Calculated properties

Q: What does the learned potential PET-MAD, at its own relaxed structure and not DFT's give for lutetium rhodium boride (LuRhB) (Pnma, #62)?
A: The V_atom (MLIP) is 14.88 Å3/atom, the ML-potential formation energy E_form is -0.695 eV/atom and the ΔE above competing phases (ML potential) is 183 meV/atom.

Task: estimate the r2SCAN+rVV10 result for Cs2TeSe4 (Cmcm, #63).
Answer: cell volume per atom 35 Å3/atom

Task: estimate the r2SCAN meta-GGA result for NaLiCl2 (Pna21).
Answer: enthalpy of formation -2.0 eV/atom

Task: estimate the DFT (PBE) result for intermetallic TmAu3 (I4/mmm, #139).
Answer: shear modulus 27.1 GPa and tensile modulus 75 GPa

Q: What does r2SCAN+rVV10 give for Li5BO4 (Aea2)?
A: The cell volume per atom is 8 Å3/atom.

Task: estimate the r2SCAN+U fit to orders, Monte Carlo result for CsCo2F7 (P4/mmm).
Answer: Néel temperature from energy mapping 393 K

Q: What does r2SCAN+rVV10 give for rubidium tungsten molybdenum sulfide (RbWMo2S3) (P21/m, #11)?
A: The magnetization M is 0.0 μB per atom.

Q: What does HSE06 hybrid DFT give for CaSi2CN2 (Cc)?
A: The computed minimum direct band gap is 3.62 eV.

Q: What does r2SCAN+U give for rubidium barium nickel oxide (RbBaNiO3) (Cmce, #64)?
A: The maximum local magnetic moment is 1.81 Bohr magnetons, the magnetic polarization J is 0.00 T and the energy gain of the FM state over the most stable alternative spin configuration is -155 meV per magnetic atom.

Q: What does r2SCAN+rVV10 give for cesium iron oxide (Cs2Fe5O8) (P3m1, #156)?
A: The cell volume per atom is 14 Å3/atom.

Task: estimate the r2SCAN+rVV10 result for K2BaMgBi2 (Pmc21).
Answer: cell volume per atom 37 Å3/atom

Q: What does r2SCAN+U give for silver nickel fluoride (AgNiF4) (I-4m2, #119)?
A: The ρ is 4.85 g/cc and the ΔE vs. competing phases is 126 meV/atom.

Task: estimate the r2SCAN meta-GGA result for thallium cadmium tin sulfide (Tl2CdSnS4) (P4/nbm, #125).
Answer: magnetization M 0.0 μB per atom

Task: estimate the r2SCAN+rVV10 result for cesium zinc arsenide (CsZn4As3) (P4/mmm, #123).
Answer: enthalpy of formation -0.4 eV/atom

Q: What does r2SCAN meta-GGA give for cesium cadmium arsenide (CsCdAs) (P-6m2, #187)?
A: The ρ is 5.04 g/cc, the ΔE vs. competing phases is 22 meV/atom and the cohesive energy per atom is 2.07 eV/atom.

Task: estimate the r2SCAN+rVV10 result for intermetallic CaNi3 (P63/mmc, #194).
Answer: cell volume per atom 16 Å3/atom